Computed values

[DFT-PBE] MoAl₅ in P1̄, Zn_Al (next to 9 Al and 3 Mo), site fraction 1/30: DOS near EF (about ±0.4 eV) = 0.221 states/eV per atom
[DFT (LDA)] NiAs₂ in Fm3̄m: lowest zone-center optical phonon frequency (negative if imaginary) = 172.4 cm-1
[ADP (force field)] Ni in Fm-3m, (001) surface, 7.0 Å film: γ_surf = 2.17 J/m2; vs experimental value: Ni (Fm-3m): mean surface energy = 1.9 J/m² (at high temperature, weighted wire creep)
[DFT-PBE] monoclinic Cd₃TeO₆, N_O (site 2 of 3), 8.33% N substitution: M_tot per cell = 1 μ_B, maximum local spin moment = 0.864 μ_B
[DFT-PBE] CuPt-ordered Ga₂PAs(112̄0) surface in R3m, film thickness 8.0 Å: ionisation energy = 5.15 eV
[DFT-PBEsol] Na₂Zn₂AsSb in P4mm: E_f = -0.32 eV atom⁻¹
[HSE06@PBE] GeZrO₄(010) surface in Cmmm, film thickness 13.4 Å: calculated band gap = 3.11 eV
[DFT-r2SCAN] anti-CdCl2-type Cs₂O(112̄0) surface, film thickness 4.1 Å: E_vac − E_CBM = 0.90 eV; vs experimental value: Cs2O (R-3m): electron affinity = 0.6 eV (approximate)
[PET-MAD-S 1.6+D3(BJ) (machine-learned potential)] MgSc2S4 in Fd-3m, neutral Mg vacancy, 28-atom cell, from the pure elements: formation enthalpy = 5.81 eV
[DFT-PBEsol] Rb₃TaO₈ in I4̄2m, neutral V_Rb (8-fold site), 24 atoms per supercell: M_tot per cell = 1 μ_B, maximum local spin moment = 0.118 μ_B
[DFT-r2SCAN] Zn₄SeS₃ in P4̄3m, neutral Se_S, 32-atom cell, μi = μi(pure element): formation enthalpy = 0.33 eV
[DFT-PBE] InAl2GaO6 in R3, Sn substituting for In, 1 in 4: lattice parameter a = 5.086 Å, lattice parameter c = 13.50 Å, avg. dopant–NN distance (6 neighbors) = 2.221 Å, atomic volume change ΔΩ/Ω0 = 0.700 %
[DFT-PBE] Li₂CuMoWO₈ in P1, neutral Cu_Li (site 2 of 2), 26 atoms per supercell: M_tot per cell = 2 μ_B, maximum local spin moment = 0.455 μ_B
[BLYP] Co₂AsI(112̄0) surface in P6̄m2, film thickness 9.0 Å (remark: doubtful: it includes the strain energy of another functional's geometry): γ_surf = 0.03 J/m2
[DFT-PBE] CoCuGeSi(010) surface in Pmn2₁, film thickness 16.9 Å: mean nearest-neighbor separation = 2.338 Å, slab thickness d between the centres of the outermost atoms = 16.18 Å, min. internuclear distance = 2.254 Å
[HSE06@PBE] wurtzite ZnTe in P63mc, (11-20) surface, 4.4 Å film: ionisation energy = 6.16 eV; vs experimental value: ZnTe (F-43m): ionisation energy = 5.79 eV
[r2SCAN+rVV10] W₂S₃Se in Cm, freestanding sheet, number of layers: 1 (remark: doubtful): ionisation energy = 5.94 eV
[SevenNet-l3i5 (machine-learned potential)] ScCd3 in P63/mmc, (0001) surface, 7.2 Å film: γ_surf = 0.67 J/m2
[PBE+D3] Hg₂In in I4/mmm: calculated band gap = 0.00 eV
[rev-vdW-DF2] Sn₂AsBr in Pmn2₁, freestanding sheet, number of layers: 1: cleavage energy = 0.30 J/m2
[DFT-r2SCAN] In₅AlN₆ in R3, O_N (site 4 of 4), 8.33% O substitution: calculated largest gap near EF = 0.229 eV, calculated HOMO-LUMO gap = 0.000 eV
[MACE-MPA-0 (machine-learned potential)] AlB3N4, sheet (remark: doubtful: the cell and its end members may not have kept one structure): mixing enthalpy ΔH_mix with respect to BN and AlN in the same 2D structure = 200.8 meV atom⁻¹
[LDA (VWN)] InGa in Pm-3m, (110) surface, 7.5 Å film (remark: doubtful: it includes the strain energy of another functional's geometry): γ_surf = 0.52 J/m2
[DFT (LDA)] Ge in I4₁/amd, neutral Oᵢ, in-plane strain: +0.5% biaxial, plane: (001), cell size: 32 atoms, μi = μi(pure element) (remark: doubtful: it includes the strain energy of another functional's geometry): formation enthalpy = -1.66 eV
[GFN1-xTB (tight binding)] Si₄GeC₃ in P3m1: calculated band gap = 0.00 eV
[DFT-r2SCAN] LuBi₂O₄Cl in P4/mmm, neutral Biᵢ, 32-atom cell, μi = μi(pure element) (remark: doubtful: it includes the strain energy of another functional's geometry): formation enthalpy = 4.90 eV
[DFT (LDA)] In₅P₂As₂Sb(100) surface in I4̄m2, film thickness 4.3 Å: E_vac − E_CBM = 3.92 eV
[SevenNet-l3i5 (machine-learned potential)] Pb₂ZrTiO₆(010) surface in Amm2, film thickness 8.0 Å: γ_surf = 0.58 J/m2
[DFT (LDA)] In₄SbAsP₂ in P4̄2m: E_f = -0.16 eV atom⁻¹
[DFT-PBEsol] Ta₆GeSi in Pm3̄, As_Si, site fraction 1/4: DOS near EF (about ±0.4 eV) = 0.893 states/eV per atom
[AM05] Cs3Rb2Ca2As3 in Imm2: V/N = 37.9 Å³ per atom
[MACE-MPA-0 (machine-learned potential)] Co₃Cu₂ in Immm (remark: without LO-TO splitting): highest optical phonon frequency at Γ = 234 cm-1